Simulation summary

Task: estimate the r²SCAN result for Zr5BSb3 [#193].
Answer: computed band gap with spin-orbit coupling 0.00 eV

Q: What does r²SCAN give for AgHg6F12 [R-3]?
A: The interband ε2 (3 eV) is 0.31 and the interband ε2 (5 eV) is 1.3.

Task: estimate the r2SCAN+U result for FeSO4·2H2O [#56].
Answer: computed band gap 3.57 eV

Task: estimate the r2SCAN+rVV10 result for C14H9CuNO5 [#4].
Answer: magnetisation 0.041 T

Task: estimate the r²SCAN result for Y3AuZn3 [#44].
Answer: states at Fermi level with spin-orbit coupling 0.73 per eV per atom

Task: estimate the r2SCAN+U result for Mg3Mn2O8 [#64].
Answer: electrons per atom (filled shells, Mn 3d) 4.8, band centre from the valence band top (filled shells, Mn 3d) -4.58 eV, electrons per atom (filled shells, O 2p) 5.1 and band centre from the valence band top (filled shells, O 2p) -3.25 eV

Task: estimate the r²SCAN result for ScTiZnGa [F-43m].
Answer: Curie Weiss temperature -224 K

Task: estimate the r²SCAN result for CaZr4S8 [#166].
Answer: bulk modulus 46 GPa

Q: What does HSE06 give for SnF2 [#164]?
A: The computed band gap is 4.02 eV.

Q: What does r2SCAN+rVV10 give for BiSiTe3 [P-31m]?
A: The electron density of states mass is 0.43 m_e, the effective density of conduction states at 300 K is 7e+18 per cm³, the distance to the next conduction band is 0.56 eV, the hole mass is 0.63 m_e, the hole density of states mass is 0.97 m_e and the effective density of valence states at 300 K is 2.4e+19 per cm³.

Task: estimate the r²SCAN result for Mg4Ga5Al2 [#10].
Answer: elastic constant (C11) 94.7 GPa, elastic constant (C12) 41.1 GPa, elastic constant (C13) 49.6 GPa, elastic constant (C22) 77.8 GPa, elastic constant (C23) 43.3 GPa and elastic constant (C33) 99.3 GPa

Q: What does r²SCAN give for Mn2RhIr6 [#12]?
A: The formation energy is -0.20 eV/atom.